Calculated properties

Within AM05, tetragonal manganese copper nitride (Mn3CuN) (space group P-4m2, no. 115) is found to have a near-Fermi-level density of states (DOS, window half-width ≈ 0.4 eV) of 0.860 states/eV per atom and a maximum local spin moment of 2.431 μ_B. Experiment gives Mn3CuN (tetragonal, P4/mmm) an ordered moment of 2.85 μB (for Mn, Mn I and II sites, approximate). Zr2TiCu (space group P4/mmm) was studied in r2SCAN+rVV10, where its volume equals 18.5 Å³/atom. Within PBEsol, trigonal CsSrInCl6 (space group P312, no. 149) is found to have an isotropic shear modulus μ (Hill approximation) of 4.46 GPa, an aggregate Young's modulus Y (VRH) of 12.00 GPa, an elastic stiffness c11 of 24.37 GPa, an elastic stiffness c12 of 15.49 GPa and an elastic stiffness c13 of 9.24 GPa. Within PBEsol, tetragonal SrCa2LiN (space group P4/mmm, no. 123) is found to have a formation energy of -0.40 eV per atom. tetragonal PdB (space group P4/nmm, no. 129) was studied in TM, where its volume equals 10.8 Å³/atom. Within DD-r2SCANH, WAlO4 (space group C2/m) (-0.5% biaxial strain in the (010) plane) is found to have a computed E_g^dir of 2.917 eV. tetragonal FrRb3Se2 (space group P-4m2, no. 115) was studied in r2SCAN, where its static dielectric constant ε_0 equals 6.2. tetragonal Y2NBi (space group P4/nmm, no. 129) (+2% (110) biaxial strain) was studied in r2SCAN+SOC, where its near-Fermi-level density of states (DOS, window half-width ≈ 0.2 eV) equals 0.066 states/eV per atom, its strain energy E_s equals 10.13 meV/atom and its avg. in-plane stress (+ = tension) equals 3.305 GPa.